With r2SCAN meta-GGA, we obtain for NdPt2Ge2 in P4/nmm a resistivity times mean free path along worst axis of 37.9 ×10⁻¹⁶ Ω m².
With r2SCAN meta-GGA, we obtain for FeAgZn in P4/nmm a resistivity times mean free path along worst axis of 35.9 ×10⁻¹⁶ Ω m².
With r2SCAN meta-GGA, we obtain for tetragonal Ca2Ga4MgPt3 in P-4m2, tetragonal a resistivity times mean free path along worst axis of 29.9 ×10⁻¹⁶ Ω m².
Calculations on LaAu4 in I4/mmm with r2SCAN meta-GGA yield a resistivity times mean free path along worst axis of 20.4 ×10⁻¹⁶ Ω m².
Calculations on monoclinic BaLa4Te5 in C2/m, monoclinic with r²SCAN+rVV10 yield a resistivity times mean free path along worst axis of 31.1 ×10⁻¹⁶ Ω m².
Calculations on monoclinic Ba3BiIn in C2/m, monoclinic with r²SCAN+rVV10 yield a resistivity times mean free path along worst axis of 47.9 ×10⁻¹⁶ Ω m².
Calculations on tetragonal CoScSn in P4/nmm, tetragonal with r2SCAN meta-GGA yield a resistivity times mean free path along worst axis of 43.2 ×10⁻¹⁶ Ω m².
With r2SCAN meta-GGA, we obtain for orthorhombic Al4Hf2Mo3 in Fmmm, orthorhombic a resistivity times mean free path along worst axis of 19.9 ×10⁻¹⁶ Ω m².
Calculations on orthorhombic In3PdY2 in Pmm2, orthorhombic with r2SCAN meta-GGA yield a resistivity times mean free path along worst axis of 28.7 ×10⁻¹⁶ Ω m² and a spin polarisation of current of -3 %.
With r2SCAN meta-GGA, we obtain for hexagonal Ni2ScSi in P6_3/mmc, hexagonal a resistivity times mean free path along worst axis of 22.2 ×10⁻¹⁶ Ω m².
Calculations on tetragonal Ba2GaOSr in P4/mmm, tetragonal with r²SCAN+rVV10 yield a resistivity times mean free path along worst axis of 56.3 ×10⁻¹⁶ Ω m².
With r2SCAN meta-GGA, we obtain for CaAg4In2Ga in R-3m a resistivity times mean free path along worst axis of 16.0 ×10⁻¹⁶ Ω m².
With r2SCAN meta-GGA, we obtain for tetragonal Pt4Zn in I4/m, tetragonal a resistivity times mean free path along worst axis of 15.4 ×10⁻¹⁶ Ω m².
Calculations on orthorhombic NbTa6W5 in Immm, orthorhombic with r2SCAN meta-GGA yield a resistivity times mean free path along worst axis of 8.01 ×10⁻¹⁶ Ω m².
Calculations on CeTiAsO2 in Cmcm with r2SCAN meta-GGA yield a resistivity times mean free path along worst axis of 291 ×10⁻¹⁶ Ω m² and a spin polarisation of current of -61 %.
Calculations on orthorhombic IrRhV in Cmcm, orthorhombic with r2SCAN meta-GGA yield a resistivity times mean free path along worst axis of 12.5 ×10⁻¹⁶ Ω m².